r2SCAN+rVV10//rev-vdW-DF2 run on AlH(CH3) adsorbed on aluminum-terminated RuAl(100) with a precoverage of 2.5 ethylcyclopentadienyl per nm², 1.61 nm² cell (remark: the same calculation in rev-vdW-DF2 missed its lab check on clean surfaces; the layer rearranges into a higher form than its reference, and a lower one may exist; the search may have missed a lower arrangement of the layer) finished: formation energy with respect to solid Al and gas-phase CH4 = 0.37 eV
HISS run on O dangling bond (backed by two Al) with F in place of the O near the interface of amorphous Al2O3 on monolayer MoS2, 1.7 Å into the amorphous Al2O3 from interface 1 (remark: one site in one model; not checked against measurements) finished: passivation reaction energy (negative if exothermic) exchanging atoms with F2 molecules and O2 molecules (Fermi level at mid-gap of monolayer MoS2) = -2.95 eV
PBEsol on rescaled RPBE geometries run on Ni [Fm-3m], Br trapped at a vacancy, ferromagnetic, Br next to 12 Ni (remark: not checked against measurements; the small cell strains the interstitial, raising its energy) finished: ZPE-uncorrected E_bind(Br_i–vacancy) with attraction taken as positive = 5.56 eV, ZPE-corrected binding energy Eb between interstitial Br and the vacancy (RPBE ZPE, positive when binding is favourable) = 5.59 eV
r2SCAN meta-GGA run on hydrogen interstitial near the interface between orthorhombic HfO2(100) and amorphous SiO2, 1.5 Å into the amorphous SiO2 from interface 2, bonded to 1 O at charge +1, bonded to 1 Hf + 1 Si at charge -1 (remark: one site in one model; the H stays a proton, with its electrons on the stack's own atoms; its depth differs with its charge; the same calculation in HSE06 missed its lab check) finished: effective correlation energy U_eff at charge state 0 = -3.41 eV
HSE06 on r2SCAN geometries run on a-Ga-Zn-O (cation ratio Ga:Zn = 5:1), O atom (bonded to 3 Ga; to 4 Ga without the defect; 2.64 Å from the defect) at an O vacancy holding two H (charge +2; as one H on metal and a hydroxyl; the missing O was bonded to 3 Ga; nearest metals Ga at 1.6 Å, Ga at 2.6 Å, Ga at 3.0 Å, Ga at 3.3 Å and Ga at 3.3 Å) (remark: such values missed their lab check; a learned potential made the glass) finished: oxygen-17 quadrupolar coupling C_Q = 3.91 MHz
PBEsol ΔSCF on r2SCAN+rVV10 geometries run on Ru(0001), with a full layer of H in fcc hollows, N atom (in C12H33HfN4, which has no bond to the surface; bonded to H, 2 C and Hf) of reacted Hf(NEtMe)4 (turned into C12H33HfN4 (with H from the slab, with no bond to the surface)), coverage 0.63 per nm² (remark: not checked against measurements; other products may be lower; the hole is probably overscreened in this small cell) finished: core-level N 1s binding-energy shift (relative to N bonded to 2 C and Hf in gaseous Hf(NEtMe)4, after adding the adsorbate-free surface's work function) = 2.58 eV
rev-vdW-DF2//r2SCAN+rVV10 run on a-Si2N2O with coverages of 1.7 nm⁻² for NH2, 3.4 nm⁻² for OH and 3.4 nm⁻² for NH, etch step (*NH)(*O)SiF2 + HF(g) + NH3(g) → (*NH)SiF3 + *OH + NH3(g) (HF breaking the Si-O back bond, with NH3 as the proton's relay; once the site has reacted with 1 HF), at the Si that starts bonded to F at 1.58, F at 1.60, O at 1.62 and N at 1.68 Å, whose 1.62 Å bond breaks, 1.18 nm² cell (remark: not checked against measurements; one patch of a glass that a learned potential made; one site of one small amorphous model; the surface is metastable, as it has a lower form) finished: energy of the separated products relative to the separated reactants for the best site found = -0.73 eV
r2SCAN meta-GGA run on titanium(IV) oxide [P42/mnm], rutile-type structure, in shear on (001) along [010], other stresses relaxed finished: separation of the titanium–oxygen neighbours most extended by the load when sheared to 0% strain = 1.981 Å, separation of the titanium–oxygen neighbours most extended by the load when sheared to 1.4% strain = 1.981 Å